PBE+U run on rhombohedral Fe3Co3O8 (space group R-3m) finished: a-axis lattice constant = 5.974 Å, lattice parameter c = 14.49 Å
DFT (PBEsol) run on PbSi2N4 (space group P21/m) finished: Hill shear modulus = 47.49 GPa, Hill-averaged Young's modulus = 130.3 GPa, polycrystalline Poisson's ratio ν (Hill average) = 0.372, polycrystalline P-wave velocity = 6.313 km s⁻¹, transverse elastic wave velocity in the polycrystal = 2.850 km s⁻¹
DFT (PBEsol) run on orthorhombic Hf2NiCu (space group Amm2), -0.5% biaxial strain in the (001) plane finished: calculated VBM–CBM gap = 0.0 eV
PET-OMat-S (machine-learned potential) run on orthorhombic Cs2Pb2Br5I (space group Cmmm), +1.6% biaxial strain in the (010) plane finished: V/N = 46 Å³/atom
DFT (r2SCAN) run on Hf3NbO8 (space group P-4m2), -0.8% biaxial strain in the (110) plane finished: a-axis lattice constant = 3.551 Å, lattice parameter c = 10.19 Å, volumetric mass density = 9.773 g cm⁻³, mean nearest-neighbor separation = 2.046 Å, shortest Nb–neighbor distance in the first coordination shell = 2.034 Å, longest center-to-vertex distance in the Nb coordination polyhedron = 2.034 Å
DFT (PBEsol) run on hexagonal ordered Ge1.5Sn1.5N4 (space group P-6) (remark: doubtful) finished: direction-averaged hole mass m_h (harmonic mean) = 1.800 m0
SevenNet-l3i5 (machine-learned potential) run on hexagonal SiNiGe (space group P6_3/mmc) (remark: without LO-TO splitting) finished: highest Γ-point phonon frequency = 274 1/cm
rev-vdW-DF2 run on trigonal HfSnS4 (space group P3m1), +2.25% shear strain between [1-100] and [11-20] finished: strain energy = 1.836 meV atom⁻¹, shearing stress = 1.157 GPa
DFT (r2SCAN) run on marcasite-type OsP2 (space group Pnnm), +0.8% uniaxial strain along [010] (remark: without LO-TO splitting) finished: highest Γ-point phonon frequency = 531 1/cm
SCAN run on cubic Pb2HfTiO6 (space group Fm-3m) finished: calculated smallest direct gap = 2.883 eV
rev-vdW-DF2 run on NaCuVO4 (space group Cmcm) finished: electronic DOS in a window of about ±0.4 eV centered on the Fermi energy = 0.298 states/eV per atom, spin polarization near E_F = -58.91 %, highest spin moment of any atom = 0.605 Bohr magnetons
DFT (PBEsol) run on cubic Sr2ZrTiO6 (space group Fm-3m) finished: B_0 = 175 GPa